Calculated properties

When the (110) surface of Nb2CrMn [Fm-3m] (8.6 Å film) is calculated with r2SCAN, the WF is 4.44 eV.
We ran r2SCAN on the (11-20) facet of δ-Al<sub>3</sub>Pd<sub>2</sub> [P-3m1] (6.3 Å film) (remark: doubtful: the k-mesh, or the interpolation on it, may be too coarse) and found that its density of states N(E) averaged over approximately E<sub>F</sub> ± 0.2 eV is 0.444 states/eV per atom.
We ran r2SCAN on Ga-site Li in GaHfMn<sub>4</sub> [F-43m] (1 in 4) (remark: doubtful: the cells may be in different spin or electronic states, so their differences needn't come from the stated change) and found that its density of states N(E) averaged over approximately E<sub>F</sub> ± 0.4 eV is 0.817 states/eV per atom, its spin polarization near the Fermi level is -22.66 %, its total spin magnetic moment of the cell is 24.2 μ_B and its largest atomic spin magnetic moment is 3.309 μ_B.
When Mg-site In in antifluorite magnesium silicide (1 in 16) is calculated with PET-OMAD-S (machine-learned potential), the substitution energy E<sub>sub</sub> is 0.75 eV.
When the (110) facet of AsPdRu [F-43m] (8.1 Å film) is calculated with HSE06, the calculated energy gap is 0.00 eV.
When Al<sub>3</sub>RuSn<sub>2</sub>Y<sub>3</sub> [P-62m] is calculated with r2SCAN, the cell parameter a is 7.231 Å, the cell parameter along the c axis is 4.363 Å, the ρ is 5.766 g/cc, the mean nearest-neighbour distance is 2.800 Å and the shortest nearest-neighbor distance is 2.682 Å.
When Cu-site Co in Al<sub>3</sub>Cu<sub>2</sub>La [P6/mmm] (1 in 18) is calculated with LDA, the density of states N(E) averaged over approximately E<sub>F</sub> ± 0.4 eV is 0.370 states/eV per atom.
We ran mBEEF on Mg-site Mn (next to 10 Al and 2 Mg) in Al<sub>13</sub>Mg<sub>3</sub> [Amm2] (1 in 6) and found that its density of states N(E) averaged over approximately E<sub>F</sub> ± 0.4 eV is 0.356 states/eV per atom, its spin polarization near the Fermi level is -1.74 %, its total spin magnetic moment of the cell is 3.557 μ_B and its largest atomic spin magnetic moment is 3.640 μ_B.
When Pd-site Ni in AgAuInPd [I-4m2] (1 in 8) is calculated with MACE-MPA-0 (machine-learned potential), the substitution energy E<sub>sub</sub> is 0.97 eV.
We ran HSE06 on CuHg2AlSe4 [I-4] and found that its calculated largest spacing between adjacent energy levels near the Fermi level is 0.867 eV and its calculated energy gap between occupied and unoccupied states is 0.867 eV.
We ran rVV10 on neutral interstitial As in Al<sub>3</sub>As<sub>6</sub>Ga<sub>2</sub>In [Pmm2] (24-atom cell, from the pure elements) (remark: doubtful: it includes the strain energy of another functional's geometry) and found that its defect formation energy is 3.37 eV.
We ran PBEsol on a neutral missing Au atom (site 4 of 5) in Au<sub>5</sub>In<sub>6</sub>Sb<sub>4</sub> [P1] (30-atom cell, from the pure elements) and found that its defect formation energy is 0.80 eV.
We ran HSE12s on the (101) facet of Au<sub>4</sub>PtY<sub>5</sub> [P4/mmm] (10.4 Å film) and found that its calculated energy gap is 0.00 eV.
We ran MS-PBEl on CaLa<sub>4</sub>Te<sub>5</sub> [I4/mmm] and found that its density of states N(E) averaged over approximately E<sub>F</sub> ± 0.4 eV is 0.577 states/eV per atom.
When the (100) surface of TiTa2NbC4 [I-4m2] (6.6 Å film) is calculated with r2SCAN, the E<sub>surf</sub> is 1.65 J/m².
When the (11-20) facet of Al<sub>4</sub>Cu<sub>3</sub> [R-3m] (5.6 Å film) is calculated with optB88-vdW, the WF is 4.16 eV.
When CaLa<sub>2</sub>P [R-3m] is calculated with r2SCAN, the density of states N(E) averaged over approximately E<sub>F</sub> ± 0.2 eV is 1.305 states/eV per atom and the ⟨v<sub>F</sub>⟩ is 2.050 10⁵ m/s.
When the (010) facet of N<sub>5</sub>Ti<sub>2</sub>Zr<sub>3</sub> [Immm] (8.9 Å film) is calculated with SOGGA, the WF is 2.34 eV.
When Ag substituting for Ta in Ta3Sn [Pm-3n] (1 in 24) is calculated with SCAN+rVV10, the density of states N(E) averaged over approximately E<sub>F</sub> ± 0.4 eV is 0.776 states/eV per atom.
When a (10-10) film of Rb2LiCrI6 (about 14 Å thick (on the ordered crystal's own axes), with Cl for the outermost I) is calculated with SOGGA, the ionization potential (IP) is 5.08 eV.
When GaMgO<sub>4</sub>Sc [R3m] is calculated with r2SCAN, the cell parameter a is 3.304 Å and the cell parameter along the c axis is 25.06 Å.
When Al<sub>3</sub>Ge<sub>2</sub>NiY<sub>3</sub> [P-62m] is calculated with vdW-DF, the density of states N(E) averaged over approximately E<sub>F</sub> ± 0.2 eV is 0.511 states/eV per atom.
When a neutral missing Ag atom in AgAu<sub>4</sub>Nb [P4/mmm] (24-atom cell, from the pure elements) is calculated with PBEsol, the defect formation energy is 0.85 eV.
We ran HSE06 on the (010) facet of Ca<sub>2</sub>GeIn<sub>2</sub>Sr [Cmcm] (11.7 Å film) (remark: doubtful: it includes the strain energy of another functional's geometry) and found that its E<sub>surf</sub> is 0.42 J/m².